Simulation summary

- tetragonal GeLi$_2$MoN$_4$ in I$\bar{4}$: r2SCAN+rVV10 average electron effective mass 0.63 mₑ
- Zr2N2O in I4/mmm: PBEsol+U (remark: doubtful) average electron effective mass 0.32 mₑ